{"compound": "Ge2ZrSnO6", "space_group": "R3m", "system": "+1% biaxial strain in the (10-10) plane", "method": "PBEsol", "lattice constant c [Å]": 14.75, "density [g/cm³]": 5.345, "mean distance to the nearest neighbour [Å]": 2.003, "shortest distance from O to its first shell of neighbours [Å]": 1.996, "longest distance from O to its first shell of neighbours [Å]": 2.204, "strain normal to the (10-10) plane [%]": -0.879}